V₆GaSi (Pm-3) | r2SCAN meta-GGA | mean atomic volume: 13 Å3/atom
Sb₂OSeS (P-1) | HSE06+D3 | mean atomic volume: 22 Å3/atom
CsRbGa₂TaO₅(AsO₄) (P2₁) | r2SCAN meta-GGA | mean atomic volume: 16 Å3/atom
Sc₂Si₄O₁₁ (P-1) | r2SCAN meta-GGA | mean atomic volume: 11 Å3/atom